*SiH2CH3 → *SiHCH3 + *H on the Si/Ti-terminated Ti5Si3(0001) facet | harmonic transition-state theory on r²SCAN+rVV10//rev-vdW-DF2 (remark: the same calculation in rev-vdW-DF2 missed its lab check on barriers; run without spin, with rev-vdW-DF2's change with spin added; the program warned about an electronic state) | log10 of the forward rate constant in s⁻¹ (200 °C) 4.9 | log10 of the forward rate constant in s⁻¹ (300 °C) 6.3 | log10 of the forward rate constant in s⁻¹ (400 °C) 7.2 | log10 of the backward rate constant in s⁻¹ (300 °C, per site at unit coverages) 1.4
second intermediate in the aqueous cleavage of the Si-N bond of Si(NH2)2-NH in the ring Si(NH2)2NH(SiH2NH)3 (a cluster model of silicon nitride) by HF with H3O⁺, 3 further explicit waters, etchant at 1 mol/L, its parts already together, associative path; at this point: adduct | ωB97M-V/SMD//B3LYP-D4 | Si-N Wiberg bond order (bond to the leaving group) 0.71 | intrinsic atomic orbital charge on the central Si 1.74 e | intrinsic atomic orbital charge on the leaving N -1.18 e | Si-O Wiberg bond order (new bond) 0.75
GaAl3P4 [#215], Ba-for-Ga substitution (BaGa), ordered alloy | r²SCAN with HSE06 band edges (remark: this method missed its lab check) | transition level above valence band (+1/0) 0.46 eV | transition level below conduction band (+1/0) 1.85 eV | transition level above valence band (0/-1) 1.08 eV | transition level below conduction band (0/-1) 1.23 eV
amorphous phase of In-Ga-Zn-O with 3:1:2 cation stoichiometry, O atom (bonded to 2 In, 1 Ga and 1 Zn; 2.71 Å from the defect) at interstitial H (charge +1; as a hydroxyl; nearest metals Zn at 2.4 Å, In at 2.5 Å, Zn at 2.7 Å, In at 2.8 Å and Ga at 2.8 Å) | HSE06 on r²SCAN geometries (remark: such values missed their lab check; a learned potential made the glass) | quadrupole coupling C_Q of ¹⁷O 3.36 MHz
diarsenic triselenide (As2Se3) [#12], Au interstitial defect (Au_{i}) | DD-RSH-CAM | distance from the Au atom to its nearest neighbour, Se (charge +1) 2.43 Å | distance from the Au atom to its nearest neighbour, Se (charge -1) 2.47 Å
V_O with added F near the a-HfO2/a-SiO2 interface, at a depth of 2.0 Å in amorphous HfO2 from interface 1 | HSE06 (remark: one site in one model; a nearby site is lower; a lower state of another sort isn't counted; not checked against measurements) | binding energy (positive if bound) relative to a free F atom (charge +1 before and after) 7.04 eV
Ir(111) with no preadsorbed species, band of the antisymmetric C-H stretch of CH2 bonded to C and Ir (one mode per cell) at the reacting site before the step ZnEt* → Zn* + Et* (earlier: ZnEt2 dissociates at its bond to Et), cell area 1.0 nm² | rev-vdW-DF2 (remark: not checked against measurements) | infrared intensity (per cell, field normal to the surface) 0.0 km/mol
polar orthorhombic (Pca21) ZrO2 with Ce on 6.25% of the cation sites, (001) film at +2% biaxial strain, one quasi-random Zr30Ce2O64 cell, uniform polarization reversal with the polar and spacer layers swapping roles | PBEsol (remark: not checked against measurements) | energy of the reversed state relative to the start, with the dopants left in place 0.0 meV per formula unit | spontaneous polarization (half the charge switched along c) 43.8 μC/cm²
amorphous phase of In-Ga-Zn-O with 1:4:1 cation stoichiometry, Ga atom (neighbours O at 1.89, 1.93, 1.95, 2.01 and 2.28 Å; H at 1.77 Å; nearest metal Ga at 2.97 Å; 1.77 Å from the defect) at interstitial H (charge -1; as H on metal; nearest metals Ga at 1.8 Å, In at 1.9 Å, Ga at 2.2 Å, Ga at 3.2 Å and Ga at 3.3 Å) | r2SCAN (remark: such values missed their lab check; a learned potential made the glass; usually not the lowest form at this charge; includes a lasting rearrangement of the glass) | quadrupole coupling C_Q of ⁷¹Ga 16.7 MHz | field-gradient asymmetry η 0.45
a 6-atom Co cluster on α-cristobalite SiO2(101) with 4.9 Cl per nm², lowest form found, unreacted with the surface | PBEsol (remark: the same calculation in r2SCAN+rVV10 missed its lab check; rests on an intact structure that is metastable against reacting with the surface) | energy per atom relative to the bulk metal 2.43 eV | binding energy per atom against free atoms (positive if bound) 3.39 eV
Zn_Hf defect near the interface between amorphous HfO2 and the amorphous InGaZnO4 beneath it, distance to interface 2 = 1.3 Å, in a-HfO2, O coordination number 6 | HISS (remark: one site in one model; includes a wider rearrangement of the stack; involves a charge at which the stack's own anions bond to each other; the same calculation in HSE06 missed its lab check) | transition level above valence band of amorphous InGaZnO4 (+2/0) 2.16 eV | transition level above valence band of amorphous InGaZnO4 (0/-2) 2.62 eV
Ru(0001) with no preadsorbed species, gain peak (mostly the antisymmetric C-H stretch of CH3 bonded to C; the higher in wavenumber of 2 such) in the infrared difference spectrum (after less before, reacting groups only, field normal to the surface, 20 cm-1 line width) of the step SiH3(NiPr2) → SiH3* + NiPr2*, cell area 1.0 nm² | r²SCAN+rVV10 (remark: not checked against measurements; the product may have lower forms) | infrared intensity gained (per cell, as that of one line of the same height) 6.2 km/mol
ScF3(100) at its fivefold site, ligand transfer F* + Sn(acac)2 → acac* + SnF(acac), which hands acac to a top Sc atom (originally bonded to 5 F), 1.62 nm² surface cell | r²SCAN+rVV10 (remark: this method missed its lab check on barriers; a higher saddle may lie on the way; a lower path may exist; the saddle covers only a later part of the step; the saddle covers only part of the step) | reverse barrier (from the adsorbed products) 0.36 eV
amorphous indium gallium oxide with an atomic In:Ga ratio of 1:2, Ga atom (bonded to 5 O; 2.95 Å from the defect) at an O vacancy with one H 3.4 Å away (charge +1; as H on metal; the missing O was bonded to 1 In and 3 Ga; the metals nearest to the vacant site are Ga at 1.8 Å, Ga at 2.0 Å, Ga at 2.2 Å, In at 2.7 Å and Ga at 3.3 Å) | r2SCAN (remark: such values missed their lab check; a learned potential made the glass) | quadrupole coupling C_Q of ⁷¹Ga 11.2 MHz | field-gradient asymmetry η 0.46
chlorine interstitial (Cl_i) in amorphous In-Ga oxide with In:Ga = 3:1, at a site where it rests at charge -1 as a chloride ion, with Cl bonded to In at 2.63 Å, In at 2.63 Å, In at 2.75 Å, In at 2.85 Å, Fermi level at the conduction band minimum, against ½Cl2 | HSE06 (remark: a learned potential made the glass; not checked against measurements; one site in one model; includes a lasting rearrangement of the glass) | formation energy (charge -1) 0.08 eV
CH3O adsorbed on Mo(110) precovered with 2.3 (EtCp) per nm², 1.75 nm² cell | rev-vdW-DF2 (remark: this method missed its lab check on clean surfaces; the clean surface's cell may differ in width) | change in adsorption energy from the clean surface (positive if weaker) 0.45 eV
normal Si–Si bond plus one extra N atom near the interface of SiO2 with Si0.75Ge0.25(001) pseudomorphically strained to Si, 1.6 angstroms inside the Si0.75Ge0.25 from interface 1 | r2SCAN (remark: one site in one model; the defect moves or rebonds away from this site; not checked against measurements) | passivation reaction energy (negative if exothermic) exchanging atoms with N2 molecules (Fermi level at mid-gap of Si0.75Ge0.25) -1.53 eV | passivation reaction energy (negative if exothermic) from NH3, releasing 3/2 H2 (Fermi level at mid-gap of Si0.75Ge0.25) -0.54 eV
tungsten silicide (WSi2), crystal surface cut parallel to the (4 3 -1) plane, C11b structure, unreconstructed, vicinal to (110), third lowest-energy step-edge termination in PBEsol at chemical potentials midway between the elemental limits, least-coordinated atom W (5 neighbours), 1 Si atom per period short of bulk and terraces | RPBE on rescaled PBEsol geometries (remark: not checked against measurements) | surface energy (chemical potentials midway between the pure elements' limits) 2.51 J/m²
wz-AlN:Mg,Sn with 16.7% Mg and 16.7% Sn as percentages of all cation sites, cell relaxed to zero stress, single Al32Mg8Sn8N48 SQS, lowest-energy polarization inversion path found with no imposed uniformity, 48 f.u. | r²SCAN+rVV10 (remark: not checked against measurements) | switching barrier 74.4 meV per formula unit
ferroelectric orthorhombic hafnium(IV) oxide, Sc-for-Hf substitution next to a Zr-for-Hf substitution (ScHf–ZrHf), charge 0, spin 1/2, about C1 symmetry, nucleus: Hf with 7 O at 2.02 to 2.25 Å, 2.25 Å from the atom with the most spin | DD-PBE0 on HSE06 geometries (remark: the electron may be partly the host's own) | net spin on the atom (in its Voronoi cell) -0.011 electrons
H-terminated 3C-SiC(001)-(2×1), neutral N atom on C's site, 1.52 nm² surface cell | RPBE//r²SCAN+rVV10 (remark: r2SCAN+rVV10 missed its lab check) | segregation energy from the eighth atomic layer to the second atomic layer (negative if favourable) 0.34 eV | segregation energy from the eighth atomic layer to the fourth atomic layer (between the dimer rows) (negative if favourable) 0.21 eV | segregation energy from the eighth atomic layer to the fourth atomic layer (under a dimer row) (negative if favourable) 0.20 eV | segregation energy from the eighth atomic layer to the sixth atomic layer (negative if favourable) 0.14 eV
gas-phase dissociative ionization e⁻ + Pt(CO)3(PMe3) → Pt(CO)2(PMe3) + CO⁺ + 2 e⁻ | PBE0-D3(BJ)//ωB97X-D3(BJ) (remark: not checked against measurements) | thermochemical threshold energy at 0 K 14.88 eV
Ni2Al3 [#164], V_Ni–He complex, 8 Al and 5 Ni around He, counting the energy to form the vacancy, He dissolved from its own gas, removed Ni placed in a pure Ni reservoir | PBEsol on rescaled r²SCAN geometries (remark: not checked against measurements; a site further from the vacancy may bind it more) | solution energy (without zero-point energy) 3.57 eV | solution energy (with zero-point energy from r2SCAN) 3.67 eV
elementary step SiHI* → SiH* + I* on the Si-terminated (210) surface of HfSi (cell with b < c < a) | optB88-vdW//rev-vdW-DF2 (remark: the same calculation in rev-vdW-DF2 missed its lab check) | activation barrier from the adsorbed reactant 0.08 eV
the reaction RhCp(CO)2* → RhCp(CO)* + CO* on Rh(211) | harmonic transition-state theory on r²SCAN+rVV10//rev-vdW-DF2 (remark: the same calculation in rev-vdW-DF2 missed its lab check on barriers; an adsorbate's ring lies on the surface, and has nearly left its metal; the path may not begin at the reactant's pose; it probably has a faster way to split; the slab's lower magnetic state isn't used) | log10 of the backward rate constant in s⁻¹ (300 °C, per site at unit coverages) 8.7
amorphous ZrF4, reaction Zr(acac)3* + F* → Zr vacancy + ZrF(acac)3(g) at a top Zr atom (originally bonded to 6 F), 1.39 nm² cell | RPBE//r²SCAN+rVV10 (remark: not checked against measurements; a state may be metastable; crowded by its periodic images; one site of one small amorphous model) | desorption energy of the etch product -0.88 eV
Ru occupying the Co site at the Σ9 (221)[1-10] symmetric tilt grain boundary of fluorite-type CoSi2, one impurity atom per 1.27 nm² | PBEsol (remark: not checked against measurements) | segregation energy from a substitutional site in bulk CoSi2 (negative if bound) (most stable site) -0.78 eV
Si dangling bond back-bonded to three C atoms near the interface of SiO2 on the polar faces of 4H-SiC (model 3), 0.6 Å into the 4H-SiC from interface 1, the Si face, (0001), of 4H-SiC against SiO2, total charge 0, reaction: Si-H → bare Si + H on a nearby anion | r²SCAN + harmonic transition-state theory (remark: one path at one site in one model; only H's modes are counted, with one too many at the saddle; no tunnelling; the same calculation in HSE06 missed its lab check) | kinetic isotope effect on the forward rate, hydrogen over deuterium (at 125 °C) 1.6 | kinetic isotope effect on the forward rate, hydrogen over deuterium (at 400 °C) 1.2
zinc-blende-type AlN alloyed with Sr and Sn at cation fractions of 12.5% and 12.5%, respectively, fully relaxed, single Al36Sr6Sn6N48 SQS | r²SCAN+rVV10 (remark: not checked against measurements) | energy relative to the wurtzite phase 41.1 meV per formula unit
InAl7N8 [#8], Li-for-Al substitution (LiAl), chemically ordered alloy, 2a site, 4 N neighbors, mean bond length 1.91 Å | DD-RSH-CAM | distance from the Li atom to its nearest neighbour, N (charge +4) 1.94 Å | displacement of the Li atom from the lattice site (charge +4) 0.98 Å | distance from the Li atom to its nearest neighbour, N (charge +3) 1.85 Å | displacement of the Li atom from the lattice site (charge +3) 0.88 Å | distance from the Li atom to its nearest neighbour, N (charge +1) 1.86 Å | displacement of the Li atom from the lattice site (charge +1) 0.10 Å
nickel interstitial in amorphous InGaZnO4, net charge +2, mean of per-cell minimum-energy sites | r2SCAN (remark: this method missed its lab check; a learned potential made the glass) | distance from Ni to its nearest atom 1.99 Å
Cu [Fm-3m], cleavage through a sheet of Hf on Cu sites in the (100) plane, 3.92 Hf per nm² or 1 per 4 primitive cells of the plane, neutral cell, cut between atomic planes 1.79 Å apart, with Hf on the relaxed surface after cleaving | r2SCAN | work function (of the face with Hf) 3.85 eV